r²SCAN, against HSE06's band edges predicts that As on Se's site in HfOSe [P213] has a defect-related photoluminescence (PL) peak energy of 2.11 eV and a classical carrier capture barrier ΔE_b of 2.80 eV.